Simulation summary

ordered Ge₀.₂₅Si₁.₇₅C in P3m1, neutral Si vacancy (site 6 of 7), 36-atom supercell
functional: GGA-PBE
density of states within about 0.4 eV of the Fermi level: 0.153 states/eV per atom

Zr₆CN₃ in R3, S at the N position (site 1 of 3), 1 out of 9
functional: GGA-PBE
density of states within about 0.4 eV of the Fermi level: 0.527 states/eV per atom

NbWC₂ in P-6m2
functional: GGA-PBE
density of states within about 0.4 eV of the Fermi level: 0.344 states/eV per atom

Cu, neutral O interstitial, 27-atom supercell
functional: GGA-PBEsol
density of states within about 0.4 eV of the Fermi level: 0.275 states/eV per atom

GaAlNP in R3m, Ge at the Al position, 1 out of 7
functional: r2SCAN meta-GGA
density of states within about 0.4 eV of the Fermi level: 0.098 states/eV per atom

Pb₄C₃Ge in P-4m2, neutral Pb vacancy (next to 4 C), 32-atom supercell
functional: GGA-PBEsol
remark: doubtful
density of states within about 0.4 eV of the Fermi level: 0.267 states/eV per atom

V₂CN in P4/mmm, B at the C position, 12.5% B doping
functional: GGA-PBE
density of states within about 0.4 eV of the Fermi level: 0.674 states/eV per atom

TaWS4 in P-3m1, neutral W vacancy, 36-atom cell
functional: r2SCAN+rVV10
density of states within about 0.4 eV of the Fermi level: 0.344 states/eV per atom

Cd3Pr in Fm-3m
functional: GGA-PBE
remark: not the ground state
density of states within about 0.4 eV of the Fermi level: 1.629 states/eV per atom
spin polarisation near the Fermi level: 76.99 %
shear modulus (Hill average): 15.20 GPa
Young's modulus (Hill average): 41.11 GPa
elastic constant C11: 56.13 GPa
elastic constant C12: 41.34 GPa

ZrWC in P3m1
functional: GGA-PBE
density of states within about 0.4 eV of the Fermi level: 0.559 states/eV per atom

Nb₂InC MAX phase in P6₃/mmc, neutral N interstitial, 32-atom supercell
functional: GGA-PBE
density of states within about 0.4 eV of the Fermi level: 0.489 states/eV per atom

TaFe2 in P63/mmc, Sn substituting for Ta, 1 in 12
functional: r2SCAN meta-GGA
density of states within about 0.4 eV of the Fermi level: 0.835 states/eV per atom
spin polarisation near the Fermi level: 18.07 %
largest spin moment on one atom: 2.456 μB